| Crystal | Space group | Theory | Remark | Energy of mixing from Ga2InNSb2 and Ga2InNAs2 in the Imm2 structure [meV/atom] |
|---|---|---|---|---|
| As3Ga4In2N2Sb | P1, #1 | vdW-DF3-opt2 | doubtful: it includes the strain energy of another functional's geometry | 12.31 |